With DFT (PBE), we obtain for CaF2-type NiSi2 (-1.5% biaxial strain in the (001) plane) (remark: without LO-TO splitting) an ω_max(Γ) of 330 1/cm.
Calculations on GeSiO4 in Cmmm (+2% uniaxial strain along [010]) with DFT (PBE) (remark: without LO-TO splitting) yield an ω_max(Γ) of 825 1/cm.
Calculations on hcp Ni in P63/mmc with WC (remark: without LO-TO splitting) yield an ω_max(Γ) of 310 1/cm.
With DFT (PBE), we obtain for Na2Ca2AsSb in P4mm (remark: without LO-TO splitting) an ω_max(Γ) of 216 1/cm.